DFT results

compound; space group; theory; remark; net magnetization [Bohr magnetons per atom]
Sc3Ge2SbTe8; C2/m; DFT (r2SCAN); -; 0.0
Ba2Ir3O9; I23; DFT (r2SCAN); -; 0.0
Mg2AgB3; Cmcm; DFT (r2SCAN); -; 0.0
NaMgP7; P2_13; r2SCAN+rVV10; -; 0.0
ordered CsW1.5Mo1.5Se3; P-6; r2SCAN+rVV10; -; 0.0
BaTa2O6; C2/m; r2SCANh; -; 0.0
Cu3Zn2Ga; P-3m1; DFT (r2SCAN); -; 0.0
Ti3Re2Ge3; P6_3/mcm; DFT (PBEsol); -; 0.0
ordered PbTe0.5Se0.25S0.25; R-3m; r2SCAN+rVV10; -; 0.0
CuAsTeSe; P2_1/m; r2SCAN+rVV10; -; 0.0
Ba7Cd2Zn4Hf4O21; I-4m2; DFT (r2SCAN); -; 0.0
Hf2O; P-3m1; DFT (PBEsol); -; 0.0
Rh4ZnAl3; Im-3m; DFT (r2SCAN); -; 0.0
SnPTe3; R-3; DFT (r2SCAN); -; 0.0
MgCdZn2Se4; I-42m; r2SCAN+rVV10; -; 0.0
MnFeO2; P-4m2; r2SCAN+U; -; 0.2
GeSbSe; Pnna; r2SCAN+D4; -; 0.0
TiTc2Si; Fm-3m; DFT (r2SCAN); -; 0.0
Ca3Tm12H4O12F14; P-3m1; DFT (r2SCAN); 4f moments left out; 0.0
Mg3As2I12; P-3; hybrid DFT (HSE06); -; 0.0
Ru7B3; P6_3mc; DFT (r2SCAN); -; 0.0
Nb6PtAs; Pm-3; r2SCAN+rVV10; the magnetic order is undecided; 0.2
HfMo; Pm-3m; DFT (r2SCAN); -; 0.0
BaRuO4; Pnma; DFT (r2SCAN); -; 0.0
Fe14GaAl; Cmmm; DFT (r2SCAN); -; 2.2
AgBS2; Ima2; r2SCAN+rVV10; -; 0.0
RbGaP2; P2_1; DFT (r2SCAN); -; 0.0
perovskite SrHfS3; Pnma; r2SCAN+rVV10; -; 0.0
LiBiHgAl2Te3; Pmm2; r2SCANh; -; 0.0
Ca7Ti3Ta5N15; P2/m; DFT (r2SCAN); -; 0.0
TiGeO4; Cmmm; r2SCAN+U; -; 0.0
SrSe3; P4_2/ncm; r2SCAN+rVV10; -; 0.0